RuOs (C2/m) was studied in r²SCAN (remark: doubtful: it includes the strain energy of another functional's geometry), where its mixing enthalpy (reference states: Os and Ru, both in space group P63/mmc) equals -10.86 meV/atom.